We ran SCAN+rVV10 on Hg at the Ga position (5-fold site) in Y3Au7Ga4 (P-1) (1 in 8) and found that its electronic DOS in a window of about ±0.4 eV centered on the Fermi energy is 0.435 states/eV per atom.

We ran r2SCAN meta-GGA on a neutral vacancy on the Zr sublattice (site 3 of 4) in HfZr5N3 (Cmmm) (36-atom cell) and found that its electronic DOS in a window of about ±0.4 eV centered on the Fermi energy is 0.526 states/eV per atom.

When the (11-20) surface of Ca3La2 (R-3m) (3.7 Å film) is calculated with HISS, the work function is 2.9 eV.

When Sb at the Mg position in Mg2PN3 (Cmc2_1) (12.5% Sb) is calculated with HSE06 hybrid DFT, the length of lattice vector a is 9.768 Å, the lattice parameter b is 5.736 Å, the lattice parameter c is 4.835 Å, the average of the 4 shortest interatomic distances from the doping site is 2.438 Å and the atomic volume change ΔΩ/Ω0 is 5.033 %.

We ran MACE-MPA-0 (machine-learned potential) on the (11-20) surface of Sc4ZnC2Bi (P-6m2) (6.7 Å film) and found that its E_surf is 1.2 J m⁻².

When a ScZrZn2(010) slab (Cmcm) (4.7 Å film) is calculated with HSE06 hybrid DFT (remark: doubtful: it includes the strain energy of another functional's geometry), the E_surf is 1.5 J m⁻².

When vanadium at the Mn position in Mn2Pt9Sn (P4/mmm) (1 in 4) is calculated with r2SCAN meta-GGA, the substitution energy E_sub is -0.3 eV.

We ran HSE06 hybrid DFT on a CoGaGe(001) slab (P4/nmm) (10.9 Å film) (remark: doubtful) and found that its work function is 4.8 eV.